{"formula": "amorphous Ga-Zn oxide (Ga:Zn = 1:2)", "case": "O atom (bonded to 1 Ga and 2 Zn; 2.95 Å from the defect) at interstitial H (charge -1; as H on metal; nearest metals Ga at 1.7 Å, Zn at 1.7 Å, Ga at 2.6 Å, Zn at 2.9 Å and Zn at 3.3 Å)", "xc": "r2SCAN", "remark": "not checked against measurements; a learned potential made the glass; usually not the lowest form at this charge; without the cell's charged background, about 0.2 eV higher per unit of positive charge; with the core hole its sign may differ", "initial-state O 1s binding energy relative to the average for oxygen in the defect-free film [eV]": -0.40, "initial-state O 1s core-level binding energy shift relative to the same atom in the defect-free structure [eV]": 0.13}
{"formula": "amorphous InGaO_x (In/Ga = 1/2)", "case": "O atom (bonded to 1 In and 2 Ga; 3.22 Å from the defect) at interstitial H (charge -1; as H on metal; nearest metals In at 1.8 Å, Ga at 1.9 Å, Ga at 2.6 Å, In at 2.7 Å and Ga at 3.2 Å)", "xc": "r2SCAN", "remark": "not checked against measurements; a learned potential made the glass; usually not the lowest form at this charge; without the cell's charged background, about 0.2 eV higher per unit of positive charge; with the core hole its sign may differ", "initial-state O 1s binding energy relative to the average for oxygen in the defect-free film [eV]": -0.49, "initial-state O 1s core-level binding energy shift relative to the same atom in the defect-free structure [eV]": 0.05}
{"formula": "amorphous Ga-Zn oxide (Ga:Zn = 1:5)", "case": "O atom (bonded to 1 Ga and 3 Zn; 3.34 Å from the defect) at an O vacancy (charge 0; the missing O was bonded to 4 Zn; nearest metals Zn at 1.5 Å, Zn at 1.8 Å, Zn at 1.9 Å, Zn at 2.5 Å and Zn at 3.3 Å)", "xc": "r2SCAN", "remark": "not checked against measurements; a learned potential made the glass; with the core hole its sign may differ", "initial-state O 1s binding energy relative to the average for oxygen in the defect-free film [eV]": 0.16, "initial-state O 1s core-level binding energy shift relative to the same atom in the defect-free structure [eV]": 0.28}
{"formula": "amorphous In-Ga-Zn-O (In:Ga:Zn = 3:2:1)", "case": "O atom (bonded to 2 In and 2 Zn; to 3 In and 2 Zn without the defect; 3.05 Å from the defect) at an O vacancy (charge +2; the missing O was bonded to 3 In and 1 Zn; nearest metals In at 2.3 Å, In at 2.3 Å, Zn at 2.5 Å, In at 2.5 Å and Ga at 3.4 Å)", "xc": "r2SCAN", "remark": "not checked against measurements; a learned potential made the glass; includes a lasting rearrangement of the glass; without the cell's charged background, about 0.2 eV higher per unit of positive charge; with the core hole its sign may differ", "initial-state O 1s binding energy relative to the average for oxygen in the defect-free film [eV]": -0.66, "initial-state O 1s core-level binding energy shift relative to the same atom in the defect-free structure [eV]": -0.23}
{"formula": "amorphous InGaO_x (In/Ga = 2/1)", "case": "O atom (bonded to 2 In and 1 Ga; 3.94 Å from the defect) at an O vacancy (charge 0; the missing O was bonded to 4 In; nearest metals In at 1.7 Å, In at 1.9 Å, In at 2.3 Å, In at 2.4 Å and Ga at 3.5 Å)", "xc": "r2SCAN", "remark": "not checked against measurements; a learned potential made the glass; it may ionize in a larger cell; with the core hole its sign may differ", "initial-state O 1s binding energy relative to the average for oxygen in the defect-free film [eV]": -0.52, "initial-state O 1s core-level binding energy shift relative to the same atom in the defect-free structure [eV]": 0.13}
{"formula": "amorphous InZnO_x (In/Zn = 1/2)", "case": "O atom (bonded to 1 In and 3 Zn; 2.89 Å from the defect) at interstitial H (charge -1; as a hydroxyl; nearest metals Zn at 2.2 Å, Zn at 2.2 Å, Zn at 2.6 Å, In at 2.7 Å and In at 2.9 Å)", "xc": "r2SCAN", "remark": "not checked against measurements; a learned potential made the glass; it may ionize in a larger cell; metals trap two of the electrons, and in HSE06 such forms are almost never as stable as charge +1; without the cell's charged background, about 0.2 eV higher per unit of positive charge; with the core hole its sign may differ", "initial-state O 1s binding energy relative to the average for oxygen in the defect-free film [eV]": 0.14, "initial-state O 1s core-level binding energy shift relative to the same atom in the defect-free structure [eV]": 0.11}
{"formula": "amorphous GaZnO_x (Ga/Zn = 2/1)", "case": "O atom (bonded to 2 Ga and 1 Zn; 2.69 Å from the defect) at an O vacancy with one H 4.1 Å away (charge -1; as H on metal; the missing O was bonded to 2 Ga and 1 Zn; the metals nearest to the vacant site are Zn at 1.3 Å, Ga at 1.4 Å, Ga at 2.5 Å, Ga at 3.3 Å and Ga at 3.7 Å)", "xc": "r2SCAN", "remark": "not checked against measurements; a learned potential made the glass; metals trap two of the electrons; includes a lasting rearrangement of the glass; without the cell's charged background, about 0.2 eV higher per unit of positive charge; with the core hole its sign may differ", "initial-state O 1s binding energy relative to the average for oxygen in the defect-free film [eV]": -0.34, "initial-state O 1s core-level binding energy shift relative to the same atom in the defect-free structure [eV]": 0.29}
{"formula": "amorphous In-Ga-Zn-O (In:Ga:Zn = 1:4:1)", "case": "O atom (bonded to 1 In and 2 Ga; to 2 Ga and 1 Zn without the defect; 2.51 Å from the defect) at an O vacancy (charge +2; the missing O was bonded to 1 In and 2 Ga; nearest metals Ga at 2.1 Å, In at 2.1 Å, Ga at 2.6 Å, Ga at 3.0 Å and In at 3.5 Å)", "xc": "r2SCAN", "remark": "not checked against measurements; a learned potential made the glass; without the cell's charged background, about 0.2 eV higher per unit of positive charge; with the core hole its sign may differ", "initial-state O 1s binding energy relative to the average for oxygen in the defect-free film [eV]": 0.16, "initial-state O 1s core-level binding energy shift relative to the same atom in the defect-free structure [eV]": 0.18}
{"formula": "amorphous-phase Ga₂O₃", "case": "O atom (bonded to 3 Ga; 2.66 Å from the defect) at an O vacancy (charge 0; the missing O was bonded to 4 Ga; nearest metals Ga at 1.2 Å, Ga at 1.7 Å, Ga at 2.2 Å, Ga at 2.5 Å and Ga at 3.5 Å)", "xc": "r2SCAN", "remark": "not checked against measurements; a learned potential made the glass; with the core hole its sign may differ", "initial-state O 1s binding energy relative to the average for oxygen in the defect-free film [eV]": -0.19, "initial-state O 1s core-level binding energy shift relative to the same atom in the defect-free structure [eV]": 0.09}
{"formula": "amorphous InGaO_x (In/Ga = 1/5)", "case": "O atom (of a hydroxyl; neighbours Ga at 1.90 Å (which has 4 O), Ga at 2.06 Å (5 O); H at 0.977 Å; 0.98 Å from the defect) at interstitial H (charge +1; as a hydroxyl; nearest metals Ga at 2.4 Å, Ga at 2.6 Å, Ga at 2.9 Å, Ga at 2.9 Å and In at 3.1 Å)", "xc": "r2SCAN", "remark": "not checked against measurements; a learned potential made the glass; includes a lasting rearrangement of the glass; without the cell's charged background, about 0.2 eV higher per unit of positive charge; with the core hole its sign may differ", "initial-state O 1s binding energy relative to the average for oxygen in the defect-free film [eV]": 0.93, "initial-state O 1s core-level binding energy shift relative to the same atom in the defect-free structure [eV]": 0.96}
{"formula": "amorphous In-Ga-Zn-O (In:Ga:Zn = 1:1:2)", "case": "O atom (bonded to 1 In, 1 Ga and 1 Zn; 1.57 Å from the defect) at interstitial H (charge +1; as a hydroxyl; nearest metals Ga at 2.5 Å, Zn at 2.6 Å, Ga at 2.7 Å, In at 2.7 Å and In at 2.8 Å)", "xc": "r2SCAN", "remark": "not checked against measurements; a learned potential made the glass; includes a lasting rearrangement of the glass; without the cell's charged background, about 0.2 eV higher per unit of positive charge; with the core hole its sign may differ", "initial-state O 1s binding energy relative to the average for oxygen in the defect-free film [eV]": -0.03, "initial-state O 1s core-level binding energy shift relative to the same atom in the defect-free structure [eV]": 0.12}
{"formula": "amorphous InZnO_x (In/Zn = 1/3)", "case": "O atom (neighbours Zn at 1.93 Å (which has 4 O), Zn at 2.01 Å (5 O), In at 2.11 Å (6 O), Zn at 2.23 Å (4 O); 3.99 Å from the defect) at interstitial H (charge -1; as H on metal; nearest metals Zn at 1.5 Å, Zn at 1.8 Å, Zn at 2.1 Å, Zn at 2.7 Å and Zn at 3.1 Å)", "xc": "r2SCAN", "remark": "not checked against measurements; a learned potential made the glass; usually not the lowest form at this charge; without the cell's charged background, about 0.2 eV higher per unit of positive charge; with the core hole its sign may differ", "initial-state O 1s binding energy relative to the average for oxygen in the defect-free film [eV]": -0.21, "initial-state O 1s core-level binding energy shift relative to the same atom in the defect-free structure [eV]": -0.71}
{"formula": "amorphous In-Ga-Zn oxide (In:Ga:Zn = 5:1:3)", "case": "O atom (bonded to 3 In and 1 Zn; 3.30 Å from the defect) at an O vacancy with one H 3.0 Å away (charge -1; as H on metal; the missing O was bonded to 1 Ga and 2 Zn; the metals nearest to the vacant site are Ga at 1.6 Å, Zn at 1.7 Å, Zn at 2.0 Å, Zn at 3.0 Å and Zn at 3.2 Å)", "xc": "r2SCAN", "remark": "not checked against measurements; a learned potential made the glass; it may ionize in a larger cell; metals trap two of the electrons, and in HSE06 such forms are almost never as stable as charge +1; without the cell's charged background, about 0.2 eV higher per unit of positive charge; with the core hole its sign may differ", "initial-state O 1s binding energy relative to the average for oxygen in the defect-free film [eV]": -0.07, "initial-state O 1s core-level binding energy shift relative to the same atom in the defect-free structure [eV]": -0.14}
{"formula": "amorphous In-Ga-Zn-O (In:Ga:Zn = 1:1:4)", "case": "O atom (bonded to 2 In and 2 Zn; 2.72 Å from the defect) at an O vacancy (charge +2; the missing O was bonded to 1 In and 2 Zn; nearest metals Zn at 1.9 Å, Zn at 2.2 Å, Zn at 2.6 Å, In at 3.0 Å and In at 3.4 Å)", "xc": "r2SCAN", "remark": "not checked against measurements; a learned potential made the glass; without the cell's charged background, about 0.2 eV higher per unit of positive charge; with the core hole its sign may differ", "initial-state O 1s binding energy relative to the average for oxygen in the defect-free film [eV]": 0.29, "initial-state O 1s core-level binding energy shift relative to the same atom in the defect-free structure [eV]": 0.20}
{"formula": "amorphous-phase In₂O₃", "case": "O atom (bonded to 3 In; 3.47 Å from the defect) at interstitial H (charge -1; as a hydroxyl; nearest metals In at 2.6 Å, In at 2.7 Å, In at 2.9 Å, In at 3.2 Å and In at 3.2 Å)", "xc": "r2SCAN", "remark": "not checked against measurements; a learned potential made the glass; metals trap two of the electrons, and in HSE06 such forms are almost never as stable as charge +1; includes a lasting rearrangement of the glass; without the cell's charged background, about 0.2 eV higher per unit of positive charge; with the core hole its sign may differ", "initial-state O 1s binding energy relative to the average for oxygen in the defect-free film [eV]": -0.18, "initial-state O 1s core-level binding energy shift relative to the same atom in the defect-free structure [eV]": 0.06}
{"formula": "amorphous GaZnO_x (Ga/Zn = 1/1)", "case": "O atom (bonded to 2 Ga and 2 Zn; 3.02 Å from the defect) at an O vacancy holding two H (charge 0; as two H on metals; the missing O was bonded to 2 Ga and 1 Zn; nearest metals Ga at 1.8 Å, Ga at 1.9 Å, Zn at 2.4 Å, Zn at 2.6 Å and Ga at 3.4 Å)", "xc": "r2SCAN", "remark": "not checked against measurements; a learned potential made the glass; includes a lasting rearrangement of the glass; with the core hole its sign may differ", "initial-state O 1s binding energy relative to the average for oxygen in the defect-free film [eV]": 0.47, "initial-state O 1s core-level binding energy shift relative to the same atom in the defect-free structure [eV]": 0.01}
{"formula": "amorphous In-Ga-Zn-O (In:Ga:Zn = 1:2:1)", "case": "O atom (bonded to 2 In and 1 Ga; 2.97 Å from the defect) at an O vacancy (charge 0; the missing O was bonded to 1 In and 2 Ga; nearest metals Ga at 1.5 Å, Ga at 1.8 Å, In at 2.9 Å, In at 2.9 Å and Zn at 3.2 Å)", "xc": "r2SCAN", "remark": "not checked against measurements; a learned potential made the glass; with the core hole its sign may differ", "initial-state O 1s binding energy relative to the average for oxygen in the defect-free film [eV]": -0.21, "initial-state O 1s core-level binding energy shift relative to the same atom in the defect-free structure [eV]": 0.01}
{"formula": "amorphous In-Ga-Zn oxide (In:Ga:Zn = 5:1:6)", "case": "O atom (bonded to 2 In and 2 Zn; 3.04 Å from the defect) at an O vacancy holding two H (charge +2; as one H on metal and a hydroxyl; the missing O was bonded to 4 Zn; nearest metals Zn at 1.9 Å, Zn at 1.9 Å, Zn at 2.0 Å, Zn at 2.0 Å and Ga at 3.6 Å)", "xc": "r2SCAN", "remark": "not checked against measurements; a learned potential made the glass; without the cell's charged background, about 0.2 eV higher per unit of positive charge; with the core hole its sign may differ", "initial-state O 1s binding energy relative to the average for oxygen in the defect-free film [eV]": 0.27, "initial-state O 1s core-level binding energy shift relative to the same atom in the defect-free structure [eV]": 0.13}
{"formula": "amorphous In-Ga-Zn-O (In:Ga:Zn = 1:3:6)", "case": "O atom (bonded to 2 Ga and 1 Zn; 2.75 Å from the defect) at an O vacancy (charge 0; the missing O was bonded to 1 In, 1 Ga and 2 Zn; nearest metals In at 1.6 Å, Ga at 1.9 Å, Zn at 2.1 Å, Zn at 2.1 Å and Zn at 3.5 Å)", "xc": "r2SCAN", "remark": "not checked against measurements; a learned potential made the glass; with the core hole its sign may differ", "initial-state O 1s binding energy relative to the average for oxygen in the defect-free film [eV]": 0.11, "initial-state O 1s core-level binding energy shift relative to the same atom in the defect-free structure [eV]": 0.04}
{"formula": "underdense amorphous InGaZnO₄ of density 5.53 g/cm³", "case": "O atom (bonded to 1 In, 1 Ga and 1 Zn; 2.99 Å from the defect) at an O vacancy with one H 2.7 Å away (charge -1; as H on metal; the missing O was bonded to 1 Ga and 2 Zn; the metals nearest to the vacant site are Ga at 1.4 Å, Zn at 1.8 Å, Ga at 2.9 Å, Zn at 3.4 Å and Ga at 3.7 Å)", "xc": "r2SCAN", "remark": "not checked against measurements; a learned potential made the glass; metals trap two of the electrons, and in HSE06 such forms are almost never as stable as charge +1; without the cell's charged background, about 0.2 eV higher per unit of positive charge; with the core hole its sign may differ", "initial-state O 1s binding energy relative to the average for oxygen in the defect-free film [eV]": -0.42, "initial-state O 1s core-level binding energy shift relative to the same atom in the defect-free structure [eV]": 0.11}
{"formula": "amorphous InGaO_x (In/Ga = 3/1)", "case": "O atom (bonded to 2 In and 1 Ga; 3.51 Å from the defect) at an O vacancy with one H 3.7 Å away (charge -1; as H on metal; the missing O was bonded to 2 In and 1 Ga; the metals nearest to the vacant site are In at 2.0 Å, In at 2.0 Å, In at 3.4 Å, In at 3.4 Å and In at 3.5 Å)", "xc": "r2SCAN", "remark": "not checked against measurements; a learned potential made the glass; metals trap two of the electrons, and in HSE06 such forms are almost never as stable as charge +1; without the cell's charged background, about 0.2 eV higher per unit of positive charge; with the core hole its sign may differ", "initial-state O 1s binding energy relative to the average for oxygen in the defect-free film [eV]": -0.09, "initial-state O 1s core-level binding energy shift relative to the same atom in the defect-free structure [eV]": -0.03}
{"formula": "amorphous GaZnO_x (Ga/Zn = 5/1)", "case": "O atom (bonded to 2 Ga and 1 Zn; 2.61 Å from the defect) at two interstitial H from a split H2 (charge 0; as one H on metal and a hydroxyl; the metals nearest to either H are Ga at 1.6 Å, Ga at 2.4 Å, Ga at 2.5 Å, Zn at 2.8 Å and Ga at 3.0 Å)", "xc": "r2SCAN", "remark": "not checked against measurements; a learned potential made the glass; with the core hole its sign may differ", "initial-state O 1s binding energy relative to the average for oxygen in the defect-free film [eV]": -0.53, "initial-state O 1s core-level binding energy shift relative to the same atom in the defect-free structure [eV]": -0.63}
{"formula": "amorphous In-Ga-Zn-O (In:Ga:Zn = 2:3:1)", "case": "O atom (bonded to 1 In, 1 Ga and 1 Zn; 2.72 Å from the defect) at interstitial H (charge -1; as a hydroxyl; nearest metals Ga at 2.5 Å, In at 2.7 Å, Ga at 2.9 Å, In at 2.9 Å and Ga at 3.1 Å)", "xc": "r2SCAN", "remark": "not checked against measurements; a learned potential made the glass; metals trap two of the electrons, and in HSE06 such forms are almost never as stable as charge +1; without the cell's charged background, about 0.2 eV higher per unit of positive charge; with the core hole its sign may differ", "initial-state O 1s binding energy relative to the average for oxygen in the defect-free film [eV]": -0.18, "initial-state O 1s core-level binding energy shift relative to the same atom in the defect-free structure [eV]": 0.01}
{"formula": "amorphous In-Ga-Zn oxide (In:Ga:Zn = 3:1:1)", "case": "O atom (bonded to 3 In and 1 Zn; 3.41 Å from the defect) at interstitial H (charge +1; as a hydroxyl; nearest metals In at 2.5 Å, Ga at 2.6 Å, Zn at 2.6 Å, In at 2.6 Å and In at 2.7 Å)", "xc": "r2SCAN", "remark": "not checked against measurements; a learned potential made the glass; without the cell's charged background, about 0.2 eV higher per unit of positive charge; with the core hole its sign may differ", "initial-state O 1s binding energy relative to the average for oxygen in the defect-free film [eV]": 0.12, "initial-state O 1s core-level binding energy shift relative to the same atom in the defect-free structure [eV]": 0.07}